Simulation summary

## saddle point for the gas-phase PtCl2(CO)2 + GeH4 → PtHCl(CO)2 + GeH3Cl ligand-exchange reaction, singlet path, step 2 of 2
ωB97X-D3(BJ) results
r_Ge–Cl (bond formed during the reaction): 2.43 angstrom
Mayer bond index of the Ge-Cl bond that the reaction creates: 0.66